Simulation summary

formula  symmetry  case  method  remark  result
Ni atom dissolved interstitially in amorphous HfAl2O5  -  charge state q = 0, lowest-energy site per supercell, averaged over supercells  r²SCAN  this method missed its lab check; a learned potential made the glass  separation of the nickel atom from its closest neighbor 1.81 Å
atomic Ni incorporated interstitially in silicon-rich a-SiN:H ([H] = 13 at.%)  -  charge state q = +1, lowest-energy site per supercell, averaged over supercells  r²SCAN  this method missed its lab check; the glass is a bond-switching model  separation of the nickel atom from its closest neighbor 1.58 Å
an extra Ni atom in amorphous As2Se3  -  charge -1, mean over cells' lowest sites  r²SCAN  this method missed its lab check; a learned potential made the glass; the guest binds to a flaw of the glass in some cells  separation of the nickel atom from its closest neighbor 2.27 Å
GaP  F-43m, no. 216  Ni_i at the Ga core of the perfect 60° dislocation, Burgers vector 1/2⟨110⟩, line along ⟨110⟩, glide plane (111), core structure: glide set, with a 5/7 ring and a single period, one defect per 15.4 Å of line  r²SCAN  -  nearest-neighbour distance of Ni in the bulk, charge state 0 2.26 Å; Löwdin atomic charge on Ni in the bulk (q = 0) 0.52 e; bulk defect relaxation volume (q = 0) 6.0 Å^3